Computed values

the transition state of the gas-phase protolysis TaCp(CO)4 + HCl → TaCl(CO)4 + CpH (on the S = 0 spin surface) was studied in ωB97X-D3(BJ), where its Ta···C separation in the bond undergoing cleavage equals 2.37 Å, its MBO of the breaking Ta–C bond equals 1.73, its H···Cl separation in the bond undergoing cleavage equals 1.91 Å, its MBO of the breaking H–Cl bond equals 0.28, its d(Ta–Cl) of the forming bond equals 3.39 Å and its Mayer bond order of the developing tantalum–chlorine bond equals 0.26.